We ran PBEsol on HSE06 geometries on Tc_Si in β-Si₃N₄ in P6₃/m (charge +2, spin 1/2, about Cs symmetry, nucleus: Si with 4 N at 1.70 to 1.81 Å, 3.09 Å from the atom with the most spin, mean of 2 alike) (remark: the isotropic part lacks core polarization) and found that its isotropic hyperfine interaction with the ²⁹Si nucleus is -22.4 MHz and its anisotropic ²⁹Si hyperfine constant b (A∥ = a + 2b) is -1.81 MHz.

We ran PBEsol on HSE06 geometries on the In_Si–S_Si pair in Si (charge 0, spin 1/2, about C3v symmetry, nucleus: Si with 4 Si at 2.35 to 2.36 Å, 3.86 Å from the atom with the most spin, mean of 3 alike) (remark: probably depends on the cell's size; the isotropic part lacks core polarization) and found that its isotropic hyperfine interaction with the ²⁹Si nucleus is -10.7 MHz and its anisotropic ²⁹Si hyperfine constant b (A∥ = a + 2b) is -0.58 MHz.

When the B_Si–B_Si pair in 3C-SiC (3C polytype, charge -1, spin 1/2, about Cs symmetry, nucleus: Si with 4 C at 1.87 to 1.90 Å, 1.87 Å from the atom with the most spin, mean of 2 alike) is calculated with HSE (remark: the isotropic part lacks core polarization), the isotropic hyperfine interaction with the ²⁹Si nucleus is 28.1 MHz and the anisotropic ²⁹Si hyperfine constant b (A∥ = a + 2b) is 0.99 MHz.